Computed values

Calculations on Bi₄Pd₂Ba₃ (C2/m, #12) with r²SCAN+rVV10 yield an EFG tensor eigenvalue V_zz for Pd of -7.70 ×10²¹ V/m², an electric field gradient asymmetry η at the palladium nucleus of 0.48, a modulus of the palladium nuclear quadrupole coupling e²Qq/h of 123 MHz and a highest pure quadrupole resonance frequency of palladium of 35.4 MHz.

With DFT (r2SCAN), we obtain for CoCaSi₂ (P2₁/m, #11) a R(450 nm) of 41 %, a R(550 nm) of 46 %, a R(633 nm) of 47 % and a R(650 nm) of 47 %.

Calculations on Sn₂S₃O₁₂ (P1̄, #2) with DFT (r2SCAN) yield a cell volume per atom of 13.7 Å³/atom.

With r²SCAN+U shifted to the HSE06 gap, we obtain for VZnO₃ (P1̄, #2) a zero-frequency electronic refractive index of 2.24, a clamped-ion dielectric permittivity ε(∞) of 5.04, a refractive index at a wavelength of 589 nm of 2.35, a double refraction at long wavelengths of 0.292, an optical birefringence at 589 nm of 0.340 and an Abbe number of 13.

With DFT (r2SCAN), we obtain for Y2AuZn4Al3 (P-4m2) a closest Zn–Al contact distance of 2.41 Å, a closest Au–Zn contact distance of 2.58 Å and a closest Y–Zn contact distance of 3.16 Å.

With r²SCAN+rVV10, we obtain for Cs2PdBr3F (Amm2) a splitting of the top two valence bands of 0.09 eV.

With DFT (r2SCAN), we obtain for CoTi₅Sb₂ (I4/mcm, #140) (remark: metallic, and in good metals electrons carry most of the heat) a B/G ratio of 2.06, a P-wave velocity V_P of 5.47 km/s, a speed of sound (transverse waves) of 2.97 km/s, an average sound velocity of 3.31 km/s, a Debye temperature θ_D of 381 K and a minimum lattice thermal conductivity of 0.95 W/m-K.

Calculations on GaZn₄Ag₃Ba₂ (P4̄m2, #115) with DFT (r2SCAN) yield a colour parameter L* of 87, an a* of -2, a b* of 3 and a chroma (C*_ab) of 4.

Calculations on WOTe₇Cl₅ (Pcca, #54) with r²SCAN+rVV10 yield an electron effective mass along c of 0.63 m₀.

Calculations on Fe2CrGa (F-43m) with DFT (r2SCAN) yield a mean Bader basin volume V_Bader of Fe of 12.6 Å³, a mean Bader basin volume V_Bader of Cr of 11.4 Å³ and a mean Bader basin volume V_Bader of Ga of 14.1 Å³.

Calculations on ZnCo₂Mn (P4/mmm, #123) with DFT (r2SCAN) yield a modulus of the cobalt nuclear quadrupole coupling e²Qq/h of 25.9 MHz, a highest pure quadrupole resonance frequency of cobalt of 5.55 MHz, an EFG tensor eigenvalue V_zz for Zn of -1.56 ×10²¹ V/m², an electric field gradient asymmetry η at the zinc nucleus of 0.00, a modulus of the zinc nuclear quadrupole coupling e²Qq/h of 4.60 MHz and a highest pure quadrupole resonance frequency of zinc of 1.38 MHz.

Calculations on GaInCu₂Pd₂Hf₂ (P4̄m2, #115) with DFT (r2SCAN) yield a real part of the dielectric function at 633 nm of -3.6 and an absorptive part ε_2 of the complex permittivity for 633 nm light of 16.

Calculations on Ge₂SiO₆ (Ibam, #72) with DFT (r2SCAN) yield a band gap E_g neglecting spin-orbit coupling (r2SCAN) of 4.66 eV.

Calculations on MnEuOSe (Cmc2₁, #36) with r²SCAN+U yield a mean Eu spin magnetic moment including the spin polarization it induces of 6.98 Bohr magnetons and a mean Mn spin magnetic moment including the spin polarization it induces of 4.89 Bohr magnetons.

Calculations on CuY₃Te₂ (C2/m, #12) with r²SCAN+rVV10 yield a C44 of 40.5 GPa, a C55 of 39.8 GPa, a C66 of 26.9 GPa, a C15 of -19.0 GPa, a C25 of 18.7 GPa and a C35 of -1.2 GPa.

With r²SCAN + spin-orbit coupling, we obtain for Ca5Ga2Sb6 (Pbam) a SOC-induced valence-band spin splitting of 0.00 meV, a spin-splitting parameter α of the valence band of 0.00 eV Å, a spin-splitting energy ΔE (CB) of 0.00 meV and a spin-splitting coefficient α for conduction electrons of 0.00 eV Å.

Calculations on MnMg₃H₇ (P6₃/mmc, #194) with DFT (r2SCAN) yield an ab-plane effective electron mass of 1.4 m₀ and an electron effective mass along c of 1.3 m₀.

Calculations on InTiHf₂ (I4/mmm, #139) with DFT (r2SCAN) yield an E_form of -0.17 eV/atom.

With DFT (r2SCAN), we obtain for LiH₂C₅O₄ (P1̄, #2) an energy above the hull (EAH) of 135 meV per atom, an atomization energy per atom of 5.54 eV/atom and a volumetric mass density of 1.76 g/cm3.

With DFT (r2SCAN), we obtain for Cu₂BaS₂ (Fddd, #70) an EFG tensor eigenvalue V_zz for Ba of 5.38 ×10²¹ V/m², an electric field gradient asymmetry η at the barium nucleus of 0.45, a modulus of the barium nuclear quadrupole coupling e²Qq/h of 30.7 MHz, a highest pure quadrupole resonance frequency of barium of 15.9 MHz, an EFG tensor eigenvalue V_zz for Cu of 2.54 ×10²¹ V/m² and an electric field gradient asymmetry η at the copper nucleus of 0.13.

With r²SCAN+rVV10, we obtain for SnZrSe₄ (Pmn2₁, #31) an E_form of -0.94 eV/atom.

With DFT (r2SCAN), we obtain for ordered Sr₀.₅Ca₀.₅Si (Pmc2₁, #26) a mean atoms-in-molecules (AIM) charge on Sr of 1.27 e, a mean atoms-in-molecules (AIM) charge on Ca of 1.34 e and a mean atoms-in-molecules (AIM) charge on Si of -1.30 e.

Calculations on CrCe₂K₂Se₆ (C2/m, #12) with r²SCAN+rVV10 yield a Ce atomic magnetic moment μ(Ce) of 0.61 Bohr magnetons and a Cr atomic magnetic moment μ(Cr) of 2.96 Bohr magnetons.

Calculations on Mg2Am3Sb3O14 (R-3m) with DFT (r2SCAN) yield an Am atomic magnetic moment μ(Am) of 5.44 Bohr magnetons.